DFT results

Task: estimate the r2SCAN+rVV10//rev-vdW-DF2 result for Si2H6(ads) → 2 SiH3(ads) on NbSi2(10-12) (Si-terminated) with a preadsorbed I coverage of 5.2 nm⁻² (surface cell area 1.53 nm²) (remark: the same calculation in rev-vdW-DF2 missed its lab check on clean surfaces' barriers; the surface itself rearranges; an adsorbed state may be short-lived; the layer rearranges into a higher form than its reference, and a lower one may exist; no saddle, and the path may rise further).
Answer: Ea along the proposed path (from the adsorbed reactant) 1.74 eV